Task: estimate the transition-state theory on PBE0-D3(BJ) result for the gas-phase reaction GaH2(SiH3) → GaH + SiH4 (remark: not checked against measurements).
Answer: log10 of the high-pressure rate constant in s⁻¹ (200 °C) -4.0, log10 of the high-pressure rate constant in s⁻¹ (300 °C) -1.1 and log10 of the high-pressure rate constant in s⁻¹ (400 °C) 0.9

Task: estimate the transition-state theory on ωB97M-V//PBE0-D3(BJ) result for the gas-phase reaction HfCp(OiPr)3 → HfCp(OH)(OiPr)2 + propene (remark: not checked against measurements).
Answer: log10 of the high-pressure rate constant in s⁻¹ (200 °C) -15.6, log10 of the high-pressure rate constant in s⁻¹ (300 °C) -10.4 and log10 of the high-pressure rate constant in s⁻¹ (400 °C) -6.8

Task: estimate the transition-state theory on PBE0-D3(BJ) result for the gas-phase reaction Ti(iPr)4 → TiH(iPr)3 + propene (remark: not checked against measurements; the saddle lies below the separated products).
Answer: log10 of the high-pressure rate constant in s⁻¹ (200 °C) -1.1, log10 of the high-pressure rate constant in s⁻¹ (300 °C) 1.4 and log10 of the high-pressure rate constant in s⁻¹ (400 °C) 3.2

Q: What does transition-state theory on PBE0-D3(BJ) give for the gas-phase reaction ZnCl(O2CH) → ZnHCl + CO2 (remark: not checked against measurements)?
A: The log10 of the high-pressure rate constant in s⁻¹ (200 °C) is -2.1, the log10 of the high-pressure rate constant in s⁻¹ (300 °C) is 0.7 and the log10 of the high-pressure rate constant in s⁻¹ (400 °C) is 2.6.

Task: estimate the transition-state theory on r2SCAN-D4//PBE0-D3(BJ) result for the gas-phase reaction B(NEtMe)3 → B(NHMe)(NEtMe)2 + C2H4 (remark: not checked against measurements).
Answer: log10 of the high-pressure rate constant in s⁻¹ (200 °C) -17.8, log10 of the high-pressure rate constant in s⁻¹ (300 °C) -12.3 and log10 of the high-pressure rate constant in s⁻¹ (400 °C) -8.4

Q: What does transition-state theory on ωB97M-V//PBE0-D3(BJ) give for the gas-phase reaction ZrCl3(OEt) → ZrHCl3 + MeCHO (remark: not checked against measurements; the saddle lies below the separated products)?
A: The log10 of the high-pressure rate constant in s⁻¹ (200 °C) is -11.0, the log10 of the high-pressure rate constant in s⁻¹ (300 °C) is -6.0 and the log10 of the high-pressure rate constant in s⁻¹ (400 °C) is -3.0.

Q: What does transition-state theory on ωB97M-V//PBE0-D3(BJ) give for the gas-phase reaction Nb(OEt)5 → NbH(OEt)4 + MeCHO (remark: not checked against measurements; the saddle lies below the separated products)?
A: The log10 of the high-pressure rate constant in s⁻¹ (200 °C) is -5.2, the log10 of the high-pressure rate constant in s⁻¹ (300 °C) is -2.0 and the log10 of the high-pressure rate constant in s⁻¹ (400 °C) is 0.3.

Task: estimate the transition-state theory on ωB97M(2)//PBE0-D3(BJ) result for the gas-phase reaction Be(NEtMe)2 → BeH(NEtMe) + MeN=CHMe (remark: not checked against measurements; the saddle lies below the separated products).
Answer: log10 of the high-pressure rate constant in s⁻¹ (200 °C) -4.8, log10 of the high-pressure rate constant in s⁻¹ (300 °C) -1.6 and log10 of the high-pressure rate constant in s⁻¹ (400 °C) 0.6

Q: What does transition-state theory on CCSD(T)//PBE0-D3(BJ) give for the gas-phase reaction Ge(iPr)4 → GeH(iPr)3 + propene (remark: not checked against measurements)?
A: The log10 of the high-pressure rate constant in s⁻¹ (200 °C) is -28.5, the log10 of the high-pressure rate constant in s⁻¹ (300 °C) is -21.0 and the log10 of the high-pressure rate constant in s⁻¹ (400 °C) is -15.7.

Q: What does transition-state theory on CCSD(T)//PBE0-D3(BJ) give for the gas-phase reaction GaH2(OiPr) → GaH3 + Me2CO (remark: not checked against measurements; the saddle lies below the separated products)?
A: The log10 of the high-pressure rate constant in s⁻¹ (200 °C) is -0.3, the log10 of the high-pressure rate constant in s⁻¹ (300 °C) is 2.1 and the log10 of the high-pressure rate constant in s⁻¹ (400 °C) is 3.7.

Q: What does transition-state theory on r2SCAN-D4//PBE0-D3(BJ) give for the gas-phase reaction TaHF4 → TaF3 + HF (remark: not checked against measurements; the saddle lies below the separated products)?
A: The log10 of the high-pressure rate constant in s⁻¹ (200 °C) is -17.2, the log10 of the high-pressure rate constant in s⁻¹ (300 °C) is -11.6 and the log10 of the high-pressure rate constant in s⁻¹ (400 °C) is -7.8.

Q: What does transition-state theory on ωB97M-V//PBE0-D3(BJ) give for the gas-phase reaction AlMe2(NHiPr) → AlHMe2 + HN=CMe2 (remark: not checked against measurements; the saddle lies below the separated products)?
A: The log10 of the high-pressure rate constant in s⁻¹ (200 °C) is -2.5, the log10 of the high-pressure rate constant in s⁻¹ (300 °C) is 0.3 and the log10 of the high-pressure rate constant in s⁻¹ (400 °C) is 2.2.

Q: What does transition-state theory on ωB97M-V//PBE0-D3(BJ) give for the gas-phase reaction SiH3(OtBu) → SiH3(OH) + Me2C=CH2 (remark: not checked against measurements)?
A: The log10 of the high-pressure rate constant in s⁻¹ (200 °C) is -12.0, the log10 of the high-pressure rate constant in s⁻¹ (300 °C) is -7.5 and the log10 of the high-pressure rate constant in s⁻¹ (400 °C) is -4.4.

Task: estimate the transition-state theory on ωB97M(2)//ωB97M-V result for the gas-phase reaction AsH2(NEtMe) → AsH3 + MeN=CHMe (remark: not checked against measurements).
Answer: log10 of the high-pressure rate constant in s⁻¹ (200 °C) -16.7, log10 of the high-pressure rate constant in s⁻¹ (300 °C) -11.4 and log10 of the high-pressure rate constant in s⁻¹ (400 °C) -7.7

Task: estimate the transition-state theory on PBE0-D3(BJ) result for the gas-phase reaction ZnMe(NHiPr) → ZnHMe + HN=CMe2 (remark: not checked against measurements).
Answer: log10 of the high-pressure rate constant in s⁻¹ (200 °C) -4.9, log10 of the high-pressure rate constant in s⁻¹ (300 °C) -1.8 and log10 of the high-pressure rate constant in s⁻¹ (400 °C) 0.4

Task: estimate the transition-state theory on PBE0-D3(BJ) result for the gas-phase reaction Zr(tBu)(NMe2)3 → ZrH(NMe2)3 + Me2C=CH2 (remark: not checked against measurements).
Answer: log10 of the high-pressure rate constant in s⁻¹ (200 °C) -1.1, log10 of the high-pressure rate constant in s⁻¹ (300 °C) 1.5 and log10 of the high-pressure rate constant in s⁻¹ (400 °C) 3.2

Task: estimate the transition-state theory on r2SCAN-D4//PBE0-D3(BJ) result for the gas-phase reaction BH2(iBu) → BH + isobutane (remark: not checked against measurements; the saddle lies below the separated products; the program warned about an electronic state).
Answer: log10 of the high-pressure rate constant in s⁻¹ (200 °C) -28.1, log10 of the high-pressure rate constant in s⁻¹ (300 °C) -20.8 and log10 of the high-pressure rate constant in s⁻¹ (400 °C) -15.8

Q: What does transition-state theory on r2SCAN-D4//PBE0-D3(BJ) give for the gas-phase reaction Lu(OMe)3 → LuH(OMe)2 + HCHO (remark: not checked against measurements; the saddle lies below the separated products)?
A: The log10 of the high-pressure rate constant in s⁻¹ (200 °C) is -11.2, the log10 of the high-pressure rate constant in s⁻¹ (300 °C) is -6.1 and the log10 of the high-pressure rate constant in s⁻¹ (400 °C) is -2.5.

Task: estimate the transition-state theory on ωB97M(2)//PBE0-D3(BJ) result for the gas-phase reaction InMe2(OiPr) → InHMe2 + Me2CO (remark: not checked against measurements).
Answer: log10 of the high-pressure rate constant in s⁻¹ (200 °C) 1.2, log10 of the high-pressure rate constant in s⁻¹ (300 °C) 3.3 and log10 of the high-pressure rate constant in s⁻¹ (400 °C) 4.8

Task: estimate the transition-state theory on ωB97M(2)//PBE0-D3(BJ) result for the gas-phase reaction ZnMe(NEt2) → ZnHMe + EtN=CHMe (remark: not checked against measurements).
Answer: log10 of the high-pressure rate constant in s⁻¹ (200 °C) -5.9, log10 of the high-pressure rate constant in s⁻¹ (300 °C) -2.5 and log10 of the high-pressure rate constant in s⁻¹ (400 °C) 0.0

Q: What does transition-state theory on PBE0-D3(BJ) give for the gas-phase reaction Hf(NMe2)3(OEt) → Hf(NMe2)3(OH) + C2H4 (remark: not checked against measurements)?
A: The log10 of the high-pressure rate constant in s⁻¹ (200 °C) is -17.5, the log10 of the high-pressure rate constant in s⁻¹ (300 °C) is -12.1 and the log10 of the high-pressure rate constant in s⁻¹ (400 °C) is -8.3.

Task: estimate the transition-state theory on r2SCAN-D4//PBE0-D3(BJ) result for the gas-phase reaction Ti(nPr)Cl3 → TiHCl3 + propene (remark: not checked against measurements; the saddle lies below the separated products).
Answer: log10 of the high-pressure rate constant in s⁻¹ (200 °C) -1.4, log10 of the high-pressure rate constant in s⁻¹ (300 °C) 1.2 and log10 of the high-pressure rate constant in s⁻¹ (400 °C) 3.0

Task: estimate the transition-state theory on ωB97M(2)//PBE0-D3(BJ) result for the gas-phase reaction GeH3(NMe2) → GeH4 + MeN=CH2 (remark: not checked against measurements).
Answer: log10 of the high-pressure rate constant in s⁻¹ (200 °C) -23.6, log10 of the high-pressure rate constant in s⁻¹ (300 °C) -17.2 and log10 of the high-pressure rate constant in s⁻¹ (400 °C) -12.6

Task: estimate the transition-state theory on ωB97M(2)//PBE0-D3(BJ) result for the gas-phase reaction Si(nBu)(NMe2)3 → SiH(NMe2)3 + C4H8 (C4H8: 1-butene) (remark: not checked against measurements).
Answer: log10 of the high-pressure rate constant in s⁻¹ (200 °C) -25.5, log10 of the high-pressure rate constant in s⁻¹ (300 °C) -18.8 and log10 of the high-pressure rate constant in s⁻¹ (400 °C) -14.1